Simulation summary

compound & symmetry & case & theory & remark & result \\
\hline
magnesium tantalate & Amm2 & - & HISS & - & elastic-constant Debye temperature TD 253.0 K \\
Hf4O & Pm-3m & - & HSE & - & polycrystalline Poisson's ratio ν (Hill average) 0.235; polycrystalline P-wave velocity 4.521 km s⁻¹; transverse elastic wave velocity in the polycrystal 2.661 km s⁻¹; elastic-constant Debye temperature TD 332.9 K \\
ordered AlAs0.2Sb0.8 & Imm2 & - & PET-OMAD-S+D3(BJ) (machine-learned potential) & - & mean atomic volume 27 Å³ per atom \\
TaNi2Al & P4/mmm & - & r²SCAN & - & lowest zone-centre optic mode frequency (negative when imaginary) 142.2 cm-1 \\
ordered Hg0.2Cd0.8Se0.2Te0.8 & R3m & -0.75% (0001) biaxial strain & HSE & - & calculated E_gap 0.8 eV \\
ordered CdS0.6Te0.4 & I-4m2 & ε = -2.25% along [001], all other strain components zero & GGA-PBEsol & without LO-TO splitting & highest phonon wavenumber at q = 0 (without LO–TO splitting) 280 cm-1 \\
LiLaS2 & I41/amd & - & GGA-PBEsol & - & mean atomic volume 23 Å³ per atom \\
ScPt2Ni & P4/mmm & - & LDA & - & mean atomic volume 14 Å³ per atom \\